First-principles data

Crystal & Symmetry & Case & Method & Remark & Result \\
\hline
Ca-Mg-Al compound Ca3Mg2Al & - & slab cut parallel to the (110) plane, thickness of about 11 Å, with substitution of the outermost Ca by Sr & r2SCAN & - & E_vac − EF 2.6 eV \\
hexagonal Nb-V compound NbV2 & #194 & Mo incorporated on the vanadium sublattice (Mo_V) (6-fold site), doped with 4.17% molybdenum & HSE06 & - & electronic density of states near the Fermi level (within about 0.4 eV) 0.624 states/eV per atom \\
tetragonal Ba-Rh-Al compound BaRhAl6 & #123 & neutral vacancy on the Rh sublattice (VRh), periodic cell with 32 atoms & optPBE-vdW & - & electronic density of states near the Fermi level (within about 0.4 eV) 0.381 states/eV per atom \\
hexagonal Hf-Au-Al compound HfAuAl (10-10) & #189 & 17.5-Å-thick slab & r2SCAN & - & surface energy σ 2.1 J/m^2 \\
monoclinic strontium magnesium aluminum nitride SrMg2Al2N4 & #8 & - & PBEsol & - & median energy of optical transitions 6.683 eV \\
Hf2RuSi2 & P4/mbm & (100) surface, 18.8 Å film & HSE06 & doubtful: it includes the strain energy of another functional's geometry & surface energy σ 2.5 J/m^2 \\
rhombohedral hafnium niobium chromium nitride HfNb2Cr2N5 & #160 & Mo incorporated on the Cr sublattice (MoCr) (site 1 of 2), 1 out of 8 & PBEsol & - & electronic density of states near the Fermi level (within about 0.4 eV) 0.383 states/eV per atom; spin polarization around the Fermi energy -7.46 %; total spin moment per cell 14.4 μB; maximum site-projected spin moment 2.014 μB \\
Sr2Pt3InGe4 & P-4m2 & neutral Pt vacancy (5-fold site), 30-atom cell & HSE06 & - & electronic density of states near the Fermi level (within about 0.4 eV) 0.344 states/eV per atom \\
orthorhombic calcium titanium nitride CaTiN2 (100) & #59 & 3.6-Å-thick slab & optB88-vdW & - & ionization energy 3.7 eV \\
triclinic Ag-Al compound Ag4Al5 & #2 & - & r2SCAN & - & lattice constant a 4.965 Å; lattice parameter b 4.987 Å; c 7.324 Å; density 6.377 g cm⁻³; mean NN distance 2.752 Å; minimum interatomic distance 2.733 Å \\
rhombohedral tantalum vanadium telluride TaV3Te8 & #166 & freestanding sheet, 2L & rev-vdW-DF2 & - & E_vac − EF 5.0 eV \\
tetragonal plutonium ruthenium silicide PuRu2Si2 (100) & #139 & 4.1-Å-thick slab & PBEsol & doubtful: the result may have an error that comes from the set-up or the analysis & maximum site-projected spin moment 4.875 μB \\
Ca2VIr3 & P63/mmc & - & vdW-DF-cx & doubtful: it includes the strain energy of another functional's geometry & E_f -0.5 eV per atom \\
cubic V-Ru-Co-Ga compound VRuCoGa (110) & #216 & 8.2-Å-thick slab & PBEsol & - & electronic density of states near the Fermi level (within about 0.2 eV) 0.680 states/eV per atom; maximum site-projected spin moment 0.000 μB \\
hexagonal gallium aluminum antimonide Ga2AlSb3 (10-10) & #186 & 3.7-Å-thick slab & TM & - & ionization energy 5.1 eV \\
orthorhombic tantalum iridium silicide TaIrSi & #62 & neutral antisite Ta on the Ir sublattice (TaIr), 24-atom supercell, referenced to the pure elements & r²SCAN+SOC & doubtful: it includes the strain energy of another functional's geometry & E_form 2.1 eV \\
TiTaW2 & Imm2 & - & r2SCAN & - & E_f -0.1 eV per atom \\
Nb3VS8 & Imm2 & - & r²SCAN+D3(BJ) & - & volume per atom 19 Å³/atom \\
Rb2NaLaF6 & I4/m & - & PBEsol & - & lowest zone-center optical phonon frequency (negative if imaginary) -37.13 cm⁻¹ \\
tetragonal Y-Pd-Al compound YPdAl5 & #123 & neutral H in an interstitial position (H_i), 28-atom supercell, referenced to the pure elements & HSE06 & doubtful: it includes the strain energy of another functional's geometry & E_form 0.2 eV \\
Pb4S2SeTe & C2/m & - & r2SCAN & doubtful & hole eff. mass (directional harmonic avg.) 0.144 m_e \\
In3GaNAs3 & Cm & - & r2SCAN & - & E_f -0.2 eV per atom \\
monoclinic barium yttrium sulfide Ba2YS3 (010) & #12 & 12.6-Å-thick slab & r2SCAN & - & electronic density of states near the Fermi level (within about 0.2 eV) 0.415 states/eV per atom \\
Ti3Si5C8 & P3m1 & P substituting for Si (site 1 of 5), 20% P & BLYP & doubtful & total spin moment per cell 0.000 μB; maximum site-projected spin moment 0.000 μB \\
hexagonal Co-Al compound Co2Al5 & #194 & Mn incorporated on the Al sublattice (MnAl) (next to 6 Al and 6 Co), 1 out of 20 & PBEsol & - & electronic density of states near the Fermi level (within about 0.4 eV) 0.352 states/eV per atom; spin polarization around the Fermi energy 3.12 %; total spin moment per cell 3.226 μB; maximum site-projected spin moment 2.531 μB \\
Ag2AlF5 & Immm & (010) surface, 14.0 Å film & PBEsol & - & conduction band minimum below the vacuum level 5.9 eV \\
rhombohedral platinum copper selenide Pt4CuSe8 & #166 & - & GFN1-xTB (tight binding) & - & electronic density of states near the Fermi level (within about 0.4 eV) 0.371 states/eV per atom \\
tetragonal SrBiSe2F & #129 & freestanding sheet, 1L nanosheet & r²SCAN+D3(BJ) & - & conduction band minimum below the vacuum level 4.4 eV \\
monoclinic Sr-Au-In compound Sr3Au2In7 & #12 & - & r2SCAN & - & minimum interatomic distance 2.833 Å \\
GaNbO4 & P2/c & (010) surface, 16.7 Å film & WC & doubtful: it includes the strain energy of another functional's geometry & surface energy σ 1.3 J/m^2 \\
monoclinic molybdenum tungsten oxide Mo3WO12 & #8 & - & rev-vdW-DF2 & doubtful & CBM effective mass 0.84 m_e \\
MgHg3Te4 & R3m & (11-20) surface, 11.5 Å film & PBEsol+D3(BJ) & - & conduction band minimum below the vacuum level 4.0 eV \\